First-principles data

compound; space group; system; theory; result
Ca2Mg6Y; P6/mmm; (10-10) surface, 7.9 Å film; HSEsol; work function φ 3.37 eV
LiGaPb2O6 (10-10); P-31m, #162; thickness t = 4.7 Å; HSEsol; IP 7.01 eV